HSE06 hybrid DFT run on orthorhombic Ta2CaO4 (No. 26) finished: theoretical E_g = 2.11 eV